Simulation summary

Compound & Space group & Case & Theory & E_g (PBE0, α = 45%) [eV] \\
\hline
cubic perovskite MgRbF3 & Pm-3m & share: 45 & PBE0 with 45% exact exchange & 12.88 \\